Simulation summary

Task: estimate the optB88-vdW//r²SCAN+rVV10 result for H2 adsorbed on amorphous Al2O3 (7.2 OH/nm²) after the reaction Mo(C6H6)2 → Mo(C6H6)* + C6H6 (surface cell area 1.11 nm²) (remark: not checked against measurements; one patch of a glass that a learned potential made; the precursor's own reaction is doubtful; the slab has a lower form).
Answer: ΔE_ads for the molecularly adsorbed state (negative = stable) -0.30 eV

Task: estimate the r²SCAN+rVV10//rev-vdW-DF2 result for breakdown of CCHCHCCHC already adsorbed on ruthenium (10-11) into CHCCHCHC* and adsorbed C (remark: the same calculation in rev-vdW-DF2 missed its lab check; the barrier may be too low, as DFT didn't follow the whole path).
Answer: barrier height from the adsorbed reactant to the transition state 1.35 eV